## Ca3CuAu6Ge4 (Imm2)
DFT-r2SCAN results
elastic stiffness constant C<sub>44</sub>: 36.4 GPa
elastic stiffness constant C<sub>55</sub>: 34.1 GPa
elastic stiffness constant C<sub>66</sub>: 17.6 GPa

## Gd<sub>2</sub>Rh<sub>5</sub>B<sub>4</sub> (Fmmm)
DFT-r2SCAN results
average volume of gadolinium atoms by Bader partitioning: 16.5 Å3
average volume of rhodium atoms by Bader partitioning: 16.4 Å3
average volume of boron atoms by Bader partitioning: 8.7 Å3

## C<sub>7</sub>H<sub>5</sub>Br<sub>2</sub>O<sub>2</sub>Re (P2<sub>1</sub>/m)
r²SCAN+rVV10 results
principal component of the electric field gradient at the rhenium site: 21.2 ×10²¹ V/m²
asymmetry parameter η of the Re EFG tensor: 0.48
Re quadrupolar coupling magnitude: 993 MHz
max. NQR freq. (Re): 286 MHz
principal component of the electric field gradient at the oxygen site: -0.69 ×10²¹ V/m²
asymmetry parameter η of the O EFG tensor: 0.65

## Cs4Na2BiAs (P-6m2)
DFT-r2SCAN results
E<sub>g</sub> (r2SCAN, no SOC): 0.58 eV

## Ru(TeO<sub>3</sub>)<sub>2</sub> (P2<sub>1</sub>/c)
DFT-r2SCAN results
electron DOS effective mass: 10 m0
CB effective density of states at 300 K: 8.2e+20 cm^-3
ΔE to next CB (same spin): 0.00 eV
effective hole mass: 6.6 m0
m<sub>h</sub>* (DOS): 7.4 m0
effective density of states at the valence band edge at 300 K: 5e+20 cm^-3

## Zr<sub>5</sub>Ru<sub>4</sub>Cu (P4/mmm)
DFT-r2SCAN results
first-neighbor distance r(Zr–Ru): 2.82 Å
first-neighbor distance r(Zr–Cu): 2.83 Å

## TiV<sub>5</sub>W<sub>2</sub> (I4/mmm)
DFT-r2SCAN results
logarithmic volume derivative of the magnetic moment: 5.84
bulk modulus B: 198 GPa

## Co<sub>4</sub>NiPt<sub>4</sub> (I4/mmm)
DFT-r2SCAN results
d<sub>NN</sub>(Co–Co): 2.41 Å
first-neighbor distance r(Ni–Pt): 2.63 Å

## VMoP<sub>2</sub> (Imm2)
DFT-r2SCAN results
free-carrier plasma frequency: 4.06 eV
root-mean-square Fermi velocity: 4.17 ×10⁵ m/s
electrical resistivity times electron MFP: 13.0 ×10⁻¹⁶ Ω m²
minimum plasma frequency: 3.84 eV
largest principal value of ω<sub>p</sub>: 4.32 eV
ρλ along the most favorable axis: 12.0 ×10⁻¹⁶ Ω m²

## Mg<sub>14</sub>HfAl (Amm2)
DFT-r2SCAN results
V/N: 21.8 Å3/atom

## MnAuZn<sub>2</sub> (I4/mmm)
DFT-r2SCAN results
magnetic moment per atom: 1.01 Bohr magnetons per atom

## Tl3Mn2Se4 (C2/c)
r²SCAN+rVV10 results
average Bader charge of Tl: 0.55 e
average Bader charge of Mn: 1.07 e
average Bader charge of Se: -0.95 e